First-principles data

crystal; system; theory; isotropic ¹⁴N hyperfine coupling a [MHz]; axial ¹⁴N hyperfine coupling b (A∥ = a + 2b) [MHz]; quadrupole coupling eQVzz/h of ¹⁴N [MHz]; field-gradient asymmetry η; net spin on the atom (in its Voronoi cell) [electrons]; net s spin on the atom (in its PAW sphere) [electrons]
aluminum nitride; germanium substituting for aluminum paired with a vacancy on the nitrogen sublattice, charge +1, spin 1/2, about Cs symmetry, nucleus: N with 4 Al at 1.86 to 1.92 Å, 4.36 Å from the atom with the most spin, mean of 2 alike; HSE06 hybrid DFT; 8.90; 1.26; 0.37; 0.15; 0.026; 0.003